DFT results

rhombohedral MnY₂SeS₃ in R3̄m, no. 166
functional: HSE
net magnetization: 0.71 μ_B/atom

(100) tetragonal AlIn₄P₃Sb₂ surface in I4̄m2, no. 119, 8.6 Å thin film
functional: GGA-PBEsol
γ_surf: 0.59 J/m2

2H-TaSe₂ in P6₃/mmc, no. 194, antimony incorporated on the selenium sublattice (Sb_Se), on 1 of 16 sublattice sites
functional: rVV10
electronic density of states near the Fermi level (within about 0.4 eV): 0.703 states/eV per atom

Sc2Ir in Fd-3m, Hf substituting for Sc (6-fold site), 1 in 16
functional: r²SCAN
unit cell dimension a: 12.29 angstrom
average distance from the impurity site to the 6 nearest atoms: 2.698 angstrom
lattice volume change on a per-atom basis: 0.355 %

(110) orthorhombic Bi₃AgO₄Br₂ surface in Amm2, no. 38, 7.8 Å thin film
functional: SevenNet-0 (machine-learned potential)
γ_surf: 0.40 J/m2

(010) monoclinic GaZnAgS₃ surface in Cm, no. 8, 9.5 Å thin film
functional: HISS
calculated band gap Eg: 3.41 eV

(111) cubic Ru₆Nb₂B surface in Fm3̄m, no. 225, 9.1 Å thin film
functional: r2SCAN+D3(BJ)-ATM
γ_surf: 3.09 J/m2

triclinic Cu₂Pd₄AlMg₉ in P1, no. 1, closely spaced dopants
functional: r²SCAN
closest separation of the Al atom pair: 3.051 angstrom